First-principles data

Calculations on NaBa$_{4}$B$_{3}$N$_{6}$ (space group Im-3m, No. 229) with DFT-r2SCAN yield a ΔE$_{f}$ of -1.18 eV/atom.

Calculations on Na$_{3}$TaS$_{4}$ (sodium tetrathiotantalate) (space group I-42m, No. 121) with r²SCAN+rVV10 yield a ΔE$_{f}$ of -1.28 eV/atom.

Calculations on Zr$_{2}$CI$_{2}$ (space group P-3m1, No. 164) with r²SCAN+rVV10 yield a ΔE$_{f}$ of -1.07 eV/atom.

With r²SCAN+rVV10, we obtain for Na$_{2}$BaAg$_{2}$Se$_{3}$ (space group P4mm, No. 99) a ΔE$_{f}$ of -1.04 eV/atom.

Calculations on PaN$_{2}$ (space group Fm-3m, No. 225) with DFT-r2SCAN yield a ΔE$_{f}$ of -1.42 eV/atom.

Calculations on CsHgCl$_{3}$ (space group Pmm2, No. 25) with r²SCAN+rVV10 yield a ΔE$_{f}$ of -1.49 eV/atom.

With DFT-r2SCAN, we obtain for Pt2SeS (space group P-4m2) a ΔE$_{f}$ of -0.45 eV/atom.

With DFT-r2SCAN, we obtain for NaLi$_{5}$Sn$_{2}$ (space group R3m, No. 160) a ΔE$_{f}$ of -0.33 eV/atom.